DFT-LDA run on NiW3 (space group Fm-3m), fixed TaW3 cell finished: net spin moment = 0.0 μ_B/atom